At the r2SCAN meta-GGA level, a Ga atom (bonded to 4 O; 2.80 Å from the defect) at interstitial H (charge -1; as H on metal; nearest metals In at 1.9 Å, In at 2.0 Å, Ga at 2.7 Å, Ga at 2.8 Å and Zn at 3.0 Å) in non-crystalline InGaZnO$_{4}$ formed by cooling at 3 kelvin per picosecond (remark: such values missed their lab check; a learned potential made the glass; usually not the lowest form at this charge) shows a C_Q(⁷¹Ga) of 22.9 MHz and an EFG asymmetry parameter η of 0.61.